Computed values

* NaFeAlH6 (space group P312), -0.75% biaxial strain in the (0001) plane: TASK electron effective mass m* 1.14 m_0
* KCN5O2 (space group Cc), -0.5% biaxial strain in the (001) plane: DFT (PBEsol) (remark: doubtful) electron effective mass m* 5.53 m_0
* C20H10N4O2 (space group P-1): r2SCAN+rVV10 electron effective mass m* 1.90 m_0
* Ag₂CdGeS₃Se (space group Cm): DFT (PBEsol) (remark: doubtful: the gap is so narrow that the bands may be inverted) electron effective mass m* 0.06 m_0
* CsRbHgTe (space group P-43m): r2SCAN meta-GGA electron effective mass m* 0.36 m_0
* ordered SrMgSi₀.₅Ge₀.₅ (space group Pmc2₁): r2SCAN meta-GGA (remark: doubtful: the gap is so narrow that the bands may be inverted) electron effective mass m* 0.31 m_0
* LiLuNiPb (space group F-43m), under biaxial strain of +0.5% in the (001) plane: MS-B86bl (remark: doubtful) electron effective mass m* 0.61 m_0
* NaCl (space group R3m), +1.5% biaxial strain in the (11-20) plane: DFT (PBEsol) electron effective mass m* 0.48 m_0